{"compound": "BaSr2Pd", "space_group": "Cmcm", "method": "DFT-r2SCAN", "lattice constant a [Å]": 4.342, "lattice constant b [Å]": 14.47, "lattice constant c [Å]": 10.67, "density [g/cm³]": 4.151, "mean distance to the nearest neighbour [Å]": 3.195, "shortest distance between two atoms [Å]": 3.152}
{"compound": "ordered Cd0.75Hg0.25S0.5Te0.5", "space_group": "R3m", "system": "chlorine substitutional on sulfur (ClS) (next to 4 Cd), substituted fraction x = 1/8", "method": "DFT-r2SCAN", "lattice constant a [Å]": 4.442, "lattice constant c [Å]": 43.27, "mean distance from the doped site to its 4 nearest neighbours [Å]": 2.861, "change in volume per atom [%]": 2.061}
{"compound": "HgCd2SSe2", "space_group": "P1", "method": "DFT-HSE06", "lattice constant a [Å]": 14.23, "lattice constant b [Å]": 4.293, "lattice constant c [Å]": 6.065, "density [g/cm³]": 6.098, "mean distance to the nearest neighbour [Å]": 2.591, "mean distance from Cd to its 4 nearest neighbours [Å]": 2.621}
{"compound": "ordered HgS0.5Se0.25Te0.25", "space_group": "Pmm2", "system": "chlorine substitutional on selenium (ClSe), substituted fraction x = 1/4", "method": "DFT-r2SCAN", "lattice constant a [Å]": 4.372, "lattice constant b [Å]": 8.692, "lattice constant c [Å]": 6.205, "mean distance from the doped site to its 4 nearest neighbours [Å]": 2.923, "change in volume per atom [%]": 1.248}
{"compound": "cubic niobium carbide", "system": "boron substitutional on carbon (BC), substituted fraction x = 1/16", "method": "DFT-PBEsol", "lattice constant a [Å]": 4.456, "mean distance from the doped site to its 6 nearest neighbours [Å]": 2.251, "change in volume per atom [%]": 0.515}
{"compound": "ordered YTe0.5Se0.5", "space_group": "P63/mmc", "method": "DFT-PBEsol", "lattice constant a [Å]": 4.079, "lattice constant c [Å]": 14.12, "density [g/cm³]": 6.277, "mean distance to the nearest neighbour [Å]": 2.878, "shortest distance between two atoms [Å]": 2.808}
{"compound": "Mo5Al3", "space_group": "C2/c", "method": "DFT-PBEsol", "lattice constant a [Å]": 11.04, "lattice constant b [Å]": 9.868, "lattice constant c [Å]": 4.944}
{"compound": "Fe3Pt5", "space_group": "C2/c", "method": "DFT-r2SCAN", "lattice constant a [Å]": 10.48, "lattice constant b [Å]": 9.510, "lattice constant c [Å]": 5.190}
{"compound": "La5InTe4", "space_group": "I4/m", "system": "P substituting for Te, 1 in 16", "method": "DFT-r2SCAN", "lattice constant a [Å]": 10.29, "lattice constant c [Å]": 6.492, "mean distance from the doped site to its 6 nearest neighbours [Å]": 3.050, "change in volume per atom [%]": -1.050}
{"compound": "Pb5SnS5Se", "space_group": "P3m1", "system": "germanium substitutional on tin (GeSn), substituted fraction x = 1/4", "method": "DFT-r2SCAN", "lattice constant a [Å]": 4.235, "lattice constant c [Å]": 20.69, "mean distance from the doped site to its 6 nearest neighbours [Å]": 2.888, "change in volume per atom [%]": -0.036}
{"compound": "chalcopyrite magnesium silicon nitride", "method": "DFT-HSE06", "lattice constant a [Å]": 6.490, "lattice constant b [Å]": 6.490, "lattice constant c [Å]": 7.985, "density [g/cm³]": 3.176, "mean distance to the nearest neighbour [Å]": 1.832, "mean distance from Mg to its 4 nearest neighbours [Å]": 2.092, "expt.": "MgSiN2 (Pna21): density = 3.12 g/cm³ (X-ray density, X-ray powder diffraction)"}
{"compound": "Sc3AlO", "space_group": "Pm-3m", "system": "Zn substituting for Al, 1 in 8", "method": "DFT-r2SCAN", "lattice constant a [Å]": 4.368, "mean distance from the doped site to its 12 nearest neighbours [Å]": 3.087, "change in volume per atom [%]": -0.232}